{"compound": "wurtzite CoO(0001) with 5.7 bridging OH per nm² (a model of cobalt's native oxide), carrying the product of O-H* + Mo(NtBu)2(NMe2)2 → O-Mo(NtBu)2(NMe2)* + HNMe2", "system": "reaction Mo(NtBu)2(NMe2)* + H2 → MoH(NtBu)2* + HNMe2, 1.40 nm² cell, gas at 10 Pa", "method": "transition-state theory on r2SCAN+rVV10", "remark": "not checked against measurements; the reference surface relaxed to a lower form; with estimated vibrations", "Ea(from adsorbed state, 250 °C) in the Arrhenius rate law [eV]": 1.13, "base-10 logarithm of the Arrhenius A factor for reaction from the adsorbed precursor state in s⁻¹ at 250 °C": 10.1, "base-10 logarithm of the unimolecular rate constant from the adsorbed state in s⁻¹ at 250 °C": -0.7, "log10 of the rate constant of the reverse reaction in s⁻¹ at 250 °C": 1.2, "Arrhenius desorption energy E_des of the gaseous product, T = 250 °C [eV]": 1.10, "log10 of the attempt frequency for desorption of the volatile product in s⁻¹ at 250 °C": 18.0}
{"compound": "amorphous HfO2 with 6.7 OH per nm²", "system": "reaction O-H* + Hf(NMe2)4 → O-Hf(NMe2)3* + HNMe2 (Hf(NMe2)4 = tetrakis(dimethylamido)hafnium) at a full inhibitor layer of 1,2-ethanedithiol (bound by ethanedithiol + OH* → C2H5S2* + H2O; 3.3 per nm²), 1.19 nm² cell", "method": "optB88-vdW//r2SCAN+rVV10", "remark": "not checked against measurements; a surface atom is drawn up, over an unknown barrier; one patch of a glass that a learned potential made", "final-state energy with products adsorbed, relative to reactants at infinite separation [eV]": -1.23, "reaction energy to the fully separated products, referenced to the separated reactants [eV]": -0.33}
{"compound": "clean W(110)", "system": "reaction SiH2(NEt2)2 → SiH2(NEt2)* + NEt2* (SiH2(NEt2)2 = bis(diethylamino)silane) at a full inhibitor layer of butanethiol (bound by BuSH → C4H9S* + ½ H2; 6.1 per nm²), lateral cell area 1.48 nm², under 10 Pa of gas", "method": "transition-state theory on rev-vdW-DF2//r2SCAN+rVV10", "remark": "not checked against measurements; from a constrained structure, not a true saddle; the inhibitors move aside, over an unknown barrier; with estimated vibrations", "Ea(from adsorbed state, 250 °C) in the Arrhenius rate law [eV]": 9.03, "base-10 logarithm of the unimolecular rate constant from the adsorbed state in s⁻¹ at 250 °C": -74.7, "log10 γ (γ = reaction probability per collision) at 250 °C": -90.7}
{"compound": "clean (100) surface of TiN", "system": "bis(ethylcyclopentadienyl)ruthenium adsorbed on a full inhibitor layer of pentanenitrile (bound by BuCN → C5H8N* + ½ H2; 2.8 per nm²), lateral cell area 1.78 nm², under 10 Pa of gas", "method": "transition-state theory on optB88-vdW//r2SCAN+rVV10", "remark": "not checked against measurements; with estimated vibrations", "log10 of the fractional coverage of physisorbed or chemisorbed intact molecules in equilibrium with the gas at 250 °C, not counting reactions": -4.7}
{"compound": "amorphous MoO3 with 4.1 OH per nm² (a model of molybdenum's native oxide), carrying the product of O-H* + MoO2(acac)2 → O-MoO2(acac)* + Hacac", "system": "H2 adsorbed, 1.46 nm² supercell", "method": "r2SCAN+rVV10", "remark": "one patch of a glass that a learned potential made; the precursor's own reaction is doubtful", "nearest-neighbour distance from the molecule's H to surface O [Å]": 2.78, "net Bader charge on the adsorbed molecule [e]": 0.01}
{"compound": "amorphous SiO2 after drying, with exposed, strained Si and a free OH coverage of 1.4 per nm²", "system": "reaction [C4H9S]* + Ru(tmm)(CO)3 → [C4H9S]Ru(tmm)(CO)2* + CO (Ru(tmm)(CO)3 = tricarbonyl(trimethylenemethane)ruthenium) at a full inhibitor layer of butanethiol (bound by BuSH → C4H9S* + H*; 0.7 per nm²), lateral cell area 1.45 nm², under 10 Pa of gas", "method": "transition-state theory on ωB97M-V//r2SCAN+rVV10", "remark": "not checked against measurements; an unconfirmed saddle; one patch of a glass that a learned potential made; the slab has a lower form; with estimated vibrations", "log10(net TOF / s⁻¹) at 150 °C, without competing reactions": -13.3, "log10(net TOF / s⁻¹) at 250 °C, without competing reactions": -11.0, "log10(net TOF / s⁻¹) at 350 °C, without competing reactions": -9.4}
{"compound": "0.25 ML O(hcp)/Ru(0001) in the (2×2) phase", "system": "tricarbonyl(trimethylenemethane)ruthenium adsorbed on a full inhibitor layer of (dimethylamino)trimethylsilane (bound by SiMe3(NMe2) → SiC3H9* + C2H6N*; 1.1 per nm²), lateral cell area 1.76 nm², under 10 Pa of gas", "method": "transition-state theory on rev-vdW-DF2//r2SCAN+rVV10", "remark": "not checked against measurements; the inhibitors move aside, over an unknown barrier; with estimated vibrations", "log10 of the fractional coverage of physisorbed or chemisorbed intact molecules in equilibrium with the gas at 250 °C, not counting reactions": -1.7}
{"compound": "amorphous Si3N4 with 4.3 NH2 and 4.3 NH per nm²", "system": "reaction N-H* + SiHCl3 → N-SiHCl2* + HCl, 1.16 nm² cell", "method": "HSE06-D3(BJ)//r2SCAN+rVV10", "remark": "r2SCAN+rVV10 missed its lab check on barriers; a lower path may exist; an adduct forms first, over the path's highest saddle; its edge-sharing tetrahedra may be unusually reactive; one patch of a glass that a learned potential made; the slab has a lower form", "transition-state energy (relative to the separated reactants, after an earlier step) [eV]": -0.58, "transition-state energy of an earlier step on adsorption (relative to the separated reactants) [eV]": -0.40}
{"compound": "bare Cu(100)", "system": "reaction MoCl5 → MoCl4* + Cl* at a full inhibitor layer of (dimethylamino)trimethylsilane (bound by SiMe3(NMe2) → SiC5H14N* + ½ H2; 2.0 per nm²), 1.01 nm² cell, gas at 10 Pa", "method": "transition-state theory on r2SCAN+rVV10", "remark": "not checked against measurements; an unconfirmed saddle; the adsorbed precursor is ionized, so this holds only at about one per cell; with estimated vibrations", "log10(net TOF / s⁻¹) at 250 °C, without competing reactions": 4.1, "log10(net TOF / s⁻¹) at 400 °C, without competing reactions": 4.1, "log10(net TOF / s⁻¹) at 550 °C, without competing reactions": 3.8}
{"compound": "amorphous Al2O3 surface bearing 7.2 OH groups per nm²", "system": "reaction O-[C3H9Si]* + MoO2(acac)2 → O-MoO(acac)2(O[C3H9Si])* (MoO2(acac)2 = bis(acetylacetonato)dioxomolybdenum) at a full inhibitor layer of (dimethylamino)trimethylsilane (bound by SiMe3(NMe2) + H* → SiC3H9* + C2H7N; 2.7 per nm²), less one molecule per cell,, 1.11 nm² supercell", "method": "ωB97M-V//r2SCAN+rVV10", "remark": "not checked against measurements; an unconfirmed saddle; one patch of a glass that a learned potential made; the slab has a lower form", "TS energy relative to separated reactants [eV]": 0.94}
{"compound": "clean Mo(110)", "system": "reaction CH3O3S* → CH3* + O3S* at a full inhibitor layer of methanesulfonic acid (bound by MeSO3H → CH3SO3* + ½ H2; 5.9 per nm²), 1.54 nm² supercell", "method": "r2SCAN+rVV10", "remark": "this method missed its lab check on layers' densities and losses; from a constrained structure, not a true saddle; its electronic state is in doubt; other bonds change too; the path was followed in a higher electronic state; the saddle may be that of another motion", "ΔE‡ [eV]": 1.50}